DFT results

intermetallic ScPd₂Ga (P4/mmm) / GGA-PBEsol / bulk modulus B: 141 GPa
intermetallic VPd₂Au (P4/mmm) / GGA-PBEsol / bulk modulus B: 199 GPa